First-principles data

monoclinic hafnia in P2_1/c, Ru interstitial, charge +3, spin 1/2, about Ci symmetry, nucleus: Hf with 7 O at 2.03 to 2.22 Å, 3.0 Å from the atom with the most spin, mean of 2 alike by PBEsol on HSE06 geometries (remark: hardly checked against measurements for such a metal; the isotropic part lacks core polarization) -> ¹⁷⁷Hf isotropic hyperfine parameter a_iso 10.4 MHz, ¹⁷⁷Hf dipolar HFC A_dip (A∥ = A_iso + 2A_dip) 0.59 MHz